Q: What does HSE06 ΔSCF on r2SCAN geometries give for a Zn atom (neighbours O at 1.87, 1.94 and 2.01 Å; H at 1.62 Å; nearest metal Zn at 2.70 Å; 1.62 Å from the defect) at an O vacancy holding two H (charge 0; as two H on metals; the missing O was bonded to 2 In and 1 Zn; nearest metals Zn at 2.0 Å, In at 2.1 Å, Zn at 2.9 Å, In at 3.1 Å and Zn at 3.4 Å) in amorphous In-Ga-Zn oxide (In:Ga:Zn = 2:1:2) (remark: not checked against measurements; a learned potential made the glass; includes a lasting rearrangement of the glass)?
A: The Zn 2p BE shift vs. mean Zn BE of the defect-free film is -0.12 eV.

Q: What does LAK ΔSCF on r2SCAN geometries give for the O atom (of those within 4 Å) whose 1s level changes most at interstitial H (charge -1) in In-Ga-Zn oxide (amorphous, 5:1:6 metal atomic ratio) (remark: not checked against measurements; a learned potential made the glass; some sites include a lasting rearrangement of the glass; most sites probably have a lower form)?
A: The O 1s binding energy shift scatter (1σ, 28 sites) is 0.49 eV.